bare Cu(111), bis(2,4-dimethylpentadienyl)ruthenium adsorbed on a full inhibitor layer of butanethiol (bound by BuSH → C4H9S* + ½ H2; 6.1 per nm²), 1.48 nm² cell; r2SCAN+rVV10 (remark: not checked against measurements); ΔE_ads for the molecularly adsorbed state (negative = stable): -0.41 eV
methyl-terminated amorphous SiO2 with residual OH (2.8 Si-CH3 and 1.4 OH per nm²), a model of SiOCH, reaction O-H* + Co(iPr-amd)2 → O-Co(iPr-amd)* + HiPr-amd (Co(iPr-amd)2 = bis(N,N'-diisopropylacetamidinato)cobalt), supercell area 1.45 nm², p_gas = 10 Pa; transition-state theory on HSE06-D3(BJ)//r2SCAN+rVV10 (remark: r2SCAN+rVV10 missed its lab check on sticking probabilities; one patch of a glass that a learned potential made; the slab may have a lower form); log₁₀ of the net reaction rate per surface site (s⁻¹) at 150 °C, side reactions ignored: 4.1; log₁₀ of the net reaction rate per surface site (s⁻¹) at 250 °C, side reactions ignored: 4.0; log₁₀ of the net reaction rate per surface site (s⁻¹) at 350 °C, side reactions ignored: 3.3; log₁₀ of the net reaction rate per surface site (s⁻¹) at 450 °C, side reactions ignored: 2.3
bare TiN(100), reaction MoO2Cl2 → MoO2Cl2* (between the inhibitors) at a full inhibitor layer of isopropanol (bound by iPrOH → C3H7O* + ½ H2; 5.0 per nm²), less one molecule per cell,, 1.78 nm² cell, gas at 10 Pa; transition-state theory on rev-vdW-DF2//r2SCAN+rVV10 (remark: not checked against measurements; a lower path may exist; from a constrained structure, not a true saddle; the top may be a constrained point on the way into the layer; with estimated vibrations); Arrhenius activation energy of the reaction from the adsorbed state at 400 °C: 0.60 eV; log10(k/s⁻¹) from the adsorbed state at 400 °C: 10.3; log10 k_r (reverse reaction, k_r in s⁻¹) at 400 °C: -5.3; log10 of the reactive sticking coefficient at 400 °C: -0.4
amorphous HfO2 with 6.7 OH per nm², butylsilane adsorbed, 1.19 nm² cell; r2SCAN+rVV10 (remark: one patch of a glass that a learned potential made); Δμ_z of the cell on adsorption, with z along the outward normal and positive meaning positive end outward: 0.06 e Å; ΔZPE for adsorption: 0.03 eV; harmonic entropy change of adsorption, ΔS_ads(250 °C, 1 bar): -174 J/(mol K)
clean Mo(110), reaction InCp → C5H4In* + H* (by C-H scission; InCp = (cyclopentadienyl)indium) at a full inhibitor layer of (dimethylamino)trimethylsilane (bound by SiMe3(NMe2) → SiC5H14N* + ½ H2; 2.0 per nm²), supercell area 1.54 nm², p_gas = 10 Pa; transition-state theory on r2SCAN+rVV10 (remark: not checked against measurements; a higher saddle may lie on the way; from a constrained structure, not a true saddle; the inhibitors move aside, over an unknown barrier; the top may be a constrained point on the way into the layer; with estimated vibrations); Arrhenius activation energy of the reaction from the adsorbed state at 250 °C: 0.42 eV; log10 of the frequency factor for reaction of the adsorbed molecule in s⁻¹ at 250 °C: 12.1; log10(k/s⁻¹) from the adsorbed state at 250 °C: 8.1; log10 k_r (reverse reaction, k_r in s⁻¹) at 250 °C: -7.2; log10 of the reactive sticking coefficient at 250 °C: -5.1
clean Pt(111), reaction Ru(tmm)(CO)3 → Ru(tmm)(CO)2* + CO* (Ru(tmm)(CO)3 = tricarbonyl(trimethylenemethane)ruthenium) at a full inhibitor layer of butylphosphonic acid (bound by BuPO3H2 → PC4H10O3* + ½ H2; 4.8 per nm²), less one molecule per cell,, 1.67 nm² surface unit cell; r2SCAN+rVV10 (remark: the reference layer relaxed to a lower form); Bader charge on the reacting Ru atom in the transition state: 0.74 e; Bader charge on the reacting C atom in the transition state: 0.94 e
Si0.5Ge0.5(100)-(2×1):H (1 H per dimer atom), reaction Ge-H* + SiCl4 → Ge-SiCl3* + HCl, 1.22 nm² surface unit cell; optB88-vdW//r2SCAN+rVV10 (remark: r2SCAN+rVV10 missed its lab check on barriers; one random arrangement of the alloy; other bonds change too); activation energy E_a referenced to the adsorbed state: 1.68 eV; TS energy relative to separated reactants: 1.25 eV
native oxide of Co metal (wurtzite CoO(0001) model, 5.7 bridging OH groups per nm²), reaction HfCl4 → HfCl3* + Cl* at a full inhibitor layer of (dimethylamino)trimethylsilane (bound by SiMe3(NMe2) + H* → SiC3H9* + C2H7N; 2.8 per nm²), 1.40 nm² surface unit cell; optB88-vdW//r2SCAN+rVV10 (remark: not checked against measurements; this method nearly closes the oxide's gap); TS energy relative to separated reactants: 1.17 eV; activation energy E_a referenced to the adsorbed state: 1.61 eV; TS energy on the inhibited surface relative to that on the uninhibited surface, each at its best site: 3.72 eV
bare W(110), reaction SiH3(NiPr2) → SiH2(NiPr2)* + H* (SiH3(NiPr2) = (diisopropylamino)silane) at a full inhibitor layer of butanethiol (bound by BuSH → C4H9S* + ½ H2; 6.1 per nm²), 1.48 nm² cell, gas at 10 Pa; transition-state theory on rev-vdW-DF2//r2SCAN+rVV10 (remark: not checked against measurements; from a constrained structure, not a true saddle; the final products' energy is unknown; with estimated vibrations); log₁₀ of the net reaction rate per surface site (s⁻¹) at 150 °C, side reactions ignored: -69.6; log₁₀ of the net reaction rate per surface site (s⁻¹) at 250 °C, side reactions ignored: -56.7; log₁₀ of the net reaction rate per surface site (s⁻¹) at 350 °C, side reactions ignored: -47.8
amorphous Al2O3 with 7.2 OH per nm², bis(acetylacetonato)dioxomolybdenum adsorbed on a full inhibitor layer of bis(dimethylamino)dimethylsilane (bound by SiMe2(NMe2)2 + H* → SiC4H12N* + C2H7N; 1.8 per nm²), 1.11 nm² cell, gas at 10 Pa; transition-state theory on HSE06-D3(BJ)//r2SCAN+rVV10 (remark: not checked against measurements; crowded by its periodic images; one patch of a glass that a learned potential made; the slab has a lower form; with estimated vibrations); base-10 logarithm of the equilibrium fractional coverage of the intact adsorbate at 250 °C, without reactions: -7.0
SiC (4H polytype, (0001) surface, one OH bound to each top Si), reaction O-H* + Ru(dmbd)(CO)3 → O-Ru(CO)3(dmbd·H)* (Ru(dmbd)(CO)3 = tricarbonyl(2,3-dimethylbutadiene)ruthenium), 0.98 nm² surface unit cell; HSE06-D3(BJ)//r2SCAN+rVV10 (remark: not checked against measurements; on the hexagonally stacked one of this polytype's two terraces); ΔE_r for forming the adsorbed products from the non-interacting reactants: 0.81 eV
bare Ru(0001), reaction HfCp2Me2 → C12H15Hf* + H* (by C-H scission; HfCp2Me2 = bis(cyclopentadienyl)dimethylhafnium) at a full inhibitor layer of trimethoxy(propyl)silane (bound by Si(nPr)(OMe)3 → SiC6H15O3* + ½ H2; 1.9 per nm²), less one molecule per cell,, 1.57 nm² cell, gas at 10 Pa; transition-state theory on optB88-vdW//r2SCAN+rVV10 (remark: not checked against measurements; with estimated vibrations); Arrhenius activation energy of the reaction from the adsorbed state at 250 °C: 0.42 eV; log10(k/s⁻¹) from the adsorbed state at 250 °C: 9.0; log10 k_r (reverse reaction, k_r in s⁻¹) at 250 °C: 4.5; log10 of the reactive sticking coefficient at 250 °C: 0.0
disordered RuO2 adlayer on Ru(0001) with surface OH coverage of 3.8 per nm² (model of native RuOx on Ru), H2O adsorbed on a full inhibitor layer of butanethiol (bound by BuSH + OH* → C4H9S* + H2O; 3.8 per nm²), 1.57 nm² surface unit cell; r2SCAN+rVV10 (remark: its electronic state is in doubt; one patch of a glass that a learned potential made); shortest distance from the molecule's O to the surface's Ru: 2.12 Å; shortest distance from the molecule's H to the surface's O: 1.56 Å; maximum fractional increase in the molecule's O-H bond length upon adsorption: 6 %; net Bader charge of the adsorbed molecule: 0.07 e
Si(100)-(2×1), with one OH and one H on each dimer, and every OH on the same side of the row, reaction O-H* + HfCp(NMe2)3 → O-Hf(NMe2)3* + CpH (HfCp(NMe2)3 = (cyclopentadienyl)tris(dimethylamido)hafnium), 1.18 nm² cell, gas at 10 Pa; transition-state theory on optB88-vdW//r2SCAN+rVV10 (remark: r2SCAN+rVV10 missed its lab check on sticking probabilities; a higher saddle may lie on the way; a lower path may exist; with estimated vibrations); log₁₀ of the net reaction rate per surface site (s⁻¹) at 150 °C, side reactions ignored: -0.8; log₁₀ of the net reaction rate per surface site (s⁻¹) at 250 °C, side reactions ignored: -1.3; log₁₀ of the net reaction rate per surface site (s⁻¹) at 350 °C, side reactions ignored: -1.6; log₁₀ of the net reaction rate per surface site (s⁻¹) at 450 °C, side reactions ignored: -1.8